Computed values

| Compound | Space group | Theory | Result | experiment |
|---|---|---|---|---|
| lithium metaphosphate (LiPO3) | P64, hexagonal | r2SCAN, of the electrons alone, at long wavelengths | optical anisotropy Δn 0.025; refr. index 1.338 | - |
| NaTl3Se4 | P4/mcc, tetragonal | r2SCAN, of the electrons alone, at long wavelengths | optical anisotropy Δn 0.482; refr. index 3.070 | - |
| NaGeTaO5 | C2/c | r2SCAN, of the electrons alone, at long wavelengths | optical anisotropy Δn 0.152; refr. index 1.927 | - |
| NaNi2S3 | R-3m | r2SCAN, of the electrons alone, at long wavelengths | optical anisotropy Δn 1.535 | - |
| TaO2(ClO2) | P21, monoclinic | r2SCAN, of the electrons alone, at long wavelengths | optical anisotropy Δn 0.524; refr. index 2.019 | - |
| Li2Si6O13 | P-1 | r2SCAN, of the electrons alone, at long wavelengths | optical anisotropy Δn 0.019; refr. index 1.490 | - |
| zinc telluride (ZnTe) | P6422, hexagonal | r2SCAN, of the electrons alone, at long wavelengths | optical anisotropy Δn 0.383; refr. index 3.296 | ZnTe (zincblende, F-43m): refractive index 2.71 (single crystal, at 5100 nm, wedge exit angles) |
| Al(SCN)Cl2 | Pmc21, orthorhombic | r2SCAN, of the electrons alone, at long wavelengths | optical anisotropy Δn 0.189; refr. index 1.814 | - |
| Ca3AsN | P63/mmc, hexagonal | r2SCAN, of the electrons alone | optical anisotropy Δn 0.327; refr. index 2.851 | - |
| SbSI | P3m1 | r2SCAN, of the electrons alone | optical anisotropy Δn 0.977; refr. index 3.173 | SbSI (phase not stated): refractive index 2.7 (least principal value) |
| NaLi3Zn2Cl8 | P1, triclinic | r2SCAN, of the electrons alone, at long wavelengths | optical anisotropy Δn 0.014; refr. index 1.587 | - |
| PbBe2(PO4)2 | P21/c, monoclinic | r2SCAN, of the electrons alone, at long wavelengths | optical anisotropy Δn 0.035; refr. index 1.740 | - |
| RbAsF6 | R-3 | r2SCAN, of the electrons alone, at long wavelengths | optical anisotropy Δn 0.012; refr. index 1.422 | - |
| SbS2 | C2/m | r2SCAN, of the electrons alone, at long wavelengths | optical anisotropy Δn 0.982; refr. index 3.039 | - |
| Na3BN2 | C2/m | r2SCAN, of the electrons alone | optical anisotropy Δn 0.208; refr. index 1.773 | - |
| Rb2Te2 | P-62m, hexagonal | r2SCAN, of the electrons alone, at long wavelengths | optical anisotropy Δn 0.635; refr. index 2.000 | - |
| elpasolite cesium lithium yttrium chloride | Fm-3m, cubic | r2SCAN, of the electrons alone, at long wavelengths | optical anisotropy Δn 0.000; refr. index 1.690 | refractive index 1.81 (at 305 nm) |
| SbTeBr | Pnma, orthorhombic | r2SCAN, of the electrons alone, at long wavelengths | optical anisotropy Δn 0.842; refr. index 3.071 | - |
| Rb2LiCl3 | P4/nmm, tetragonal | r2SCAN, of the electrons alone, at long wavelengths | optical anisotropy Δn 0.006; refr. index 1.577 | - |
| K2PtTe | Cmcm, orthorhombic | r2SCAN, of the electrons alone, at long wavelengths | optical anisotropy Δn 2.289; refr. index 3.172 | - |
| SrAg2Br4 | I422, tetragonal | r2SCAN, of the electrons alone | optical anisotropy Δn 0.091; refr. index 2.003 | - |
| lanthanum oxysulfate (La2O2(SO4)) | C2/c, monoclinic | r2SCAN, of the electrons alone, at long wavelengths | optical anisotropy Δn 0.073; refr. index 1.896 | - |
| Zn3B7O13Cl | R3c | r2SCAN, of the electrons alone, at long wavelengths | optical anisotropy Δn 0.039; refr. index 1.760 | - |
| Pb2Os(CN)6 | P-3 | r2SCAN, of the electrons alone, at long wavelengths | optical anisotropy Δn 0.086; refr. index 2.022 | - |